With DFT-r2SCAN, we obtain for Mg₄NiSiH₄ (space group C2/m) a density ρ of 2.44 g/cm3, an energy above the convex hull of competing phases of 42 meV/atom and an E_coh of 2.80 eV atom⁻¹.
Calculations on CrVO5 (space group P4/n) with r2SCAN+U yield a density ρ of 3.56 g/cm3.
With r2SCAN+rVV10, we obtain for Tl2CaSnTe4 (space group I-42m) a density ρ of 6.66 g/cm3 and an E_coh of 3.22 eV atom⁻¹.
With r2SCAN+rVV10, we obtain for Cs2CuInCl6 (space group P4/mmm) a density ρ of 4.14 g/cm3, an energy above the convex hull of competing phases of 44 meV/atom and an E_coh of 3.31 eV atom⁻¹.
Calculations on Na₂ZnF₆ (space group Fm3̄m) with DFT-r2SCAN yield a density ρ of 3.40 g/cm3, an energy above the convex hull of competing phases of 102 meV/atom and an E_coh of 3.10 eV atom⁻¹.
Calculations on U₆Be₂Al (space group P6/mmm) with DFT-r2SCAN yield a density ρ of 16.41 g/cm3, an energy above the convex hull of competing phases of 42 meV/atom, an E_coh of 4.92 eV atom⁻¹ and a total DOS at the Fermi energy of 0.91 per eV per atom.
With r2SCAN+U+rVV10, we obtain for Li2MoO3 (space group P-1) a density ρ of 4.73 g/cm3 and an energy above the convex hull of competing phases of 6 meV/atom. In experiments on Li2MoO3 (α, cubic, Fm-3m), the density is 4.89 g/cm³ (X-ray density, X-ray diffraction).
With DFT-r2SCAN, we obtain for NaCu₆As₂Se (space group Cm) a density ρ of 6.09 g/cm3, an energy above the convex hull of competing phases of 79 meV/atom, an E_coh of 3.42 eV atom⁻¹ and a total DOS at the Fermi energy of 0.28 per eV per atom.
With r2SCAN+rVV10, we obtain for FePSe₃ (space group R3̄) a density ρ of 4.82 g/cm3, an energy above the convex hull of competing phases of -5 meV/atom and an E_coh of 3.57 eV atom⁻¹.
With DFT-PBE, we obtain for Cu2CrO4 (space group I41/amd) a density ρ of 4.16 g/cm3, an energy above the convex hull of competing phases of 22 meV/atom and an E_coh of 4.56 eV atom⁻¹.
Calculations on ScPtGa (space group Pnma) with DFT-PBE yield a density ρ of 9.74 g/cm3, an energy above the convex hull of competing phases of -73 meV/atom, an E_coh of 5.15 eV atom⁻¹ and a total DOS at the Fermi energy of 0.47 per eV per atom.
Calculations on SrV₂O₆ (space group Cc) (treated as non-magnetic) with DFT-r2SCAN yield a density ρ of 3.99 g/cm3 and an E_coh of 5.90 eV atom⁻¹.
Calculations on InN (space group F4̄3m) with DFT-r2SCAN yield a density ρ of 6.85 g/cm3, an energy above the convex hull of competing phases of 13 meV/atom, an E_coh of 3.68 eV atom⁻¹ and a total DOS at the Fermi energy of 0.00 per eV per atom. Experiment gives it a density of 6.97 g/cm³ (cubic, X-ray). Experiment gives InN (P63mc) a cohesive energy of 3.86 eV per atom (heats of formation).
Calculations on Cs2CN2 (space group P-3m1) (no spin) with DFT-r2SCAN yield a density ρ of 3.30 g/cm3 and an E_coh of 4.16 eV atom⁻¹.
Calculations on Eu₃S₂F₄ (space group I4/mmm) with DFT-r2SCAN yield a density ρ of 6.43 g/cm3, an E_coh of 5.18 eV atom⁻¹ and a total DOS at the Fermi energy of 1.26 per eV per atom.
With r2SCAN+D4, we obtain for rock-salt ScS (space group Fm3̄m) a density ρ of 3.66 g/cm3 and a total DOS at the Fermi energy of 0.504 per eV per atom. In the lab, it shows a density of 3.66 g/cm³ (x-ray).
With r2SCAN+D4, we obtain for alpha-TeO₂ (space group P4₁2₁2) a density ρ of 6.00 g/cm3 and an energy above the convex hull of competing phases of -64 meV/atom. Experimentally, it has a density of 5.99 g/cm³ (tetragonal, 298 K, X-ray density).
With DFT-PBE, we obtain for NaYO2 (space group P63/mmc) a density ρ of 4.16 g/cm3, an energy above the convex hull of competing phases of 27 meV/atom and an E_coh of 5.65 eV atom⁻¹.
With DFT-r2SCAN, we obtain for NiAl₂O₄ (space group Imma) a density ρ of 4.52 g/cm3, an energy above the convex hull of competing phases of 18 meV/atom and an E_coh of 6.00 eV atom⁻¹. As measured, NiAl2O4 (Fd-3m) has a density of 4.45 g/cm³ (293 K).
With r2SCAN+rVV10, we obtain for TlPrI₆ (space group P2/m) a density ρ of 5.14 g/cm3 and an energy above the convex hull of competing phases of 67 meV/atom.
Calculations on Sc₃C₂Cl (space group P3̄m1) with DFT-r2SCAN yield a density ρ of 3.58 g/cm3 and an E_coh of 5.97 eV atom⁻¹.
With r2SCAN+rVV10, we obtain for Ba₂InSbSe₅ (space group Cmc2₁) a density ρ of 5.59 g/cm3, an energy above the convex hull of competing phases of -11 meV/atom and an E_coh of 4.00 eV atom⁻¹. In experiments on Ba2InSbSe5 (orthorhombic), the density is 5.65 g/cm³ (153 K, calculated from X-ray cell).
Calculations on Mn₃O₅ (space group P1̄) with PBE+U yield a density ρ of 4.49 g/cm3.
Calculations on Cs₃Mo₂Br₉ (space group R3m) with r2SCAN+U yield a density ρ of 4.37 g/cm3 and an energy above the convex hull of competing phases of 8 meV/atom.